Computed values

compound & system & functional & remark & height of the monolayer's topmost atom above that of the uncoated surface, excluding hydrogen atoms [Å] \\
\hline
bare Al(111) & ordered monolayer of the carboxylic acid C12H24O2 (R-COOH → RCOO* + ½ H2, R = undecyl), 3.63 molecules per nm², 1 per cell & rev-vdW-DF2 & this kind of calculation missed its lab check & 12.3 \\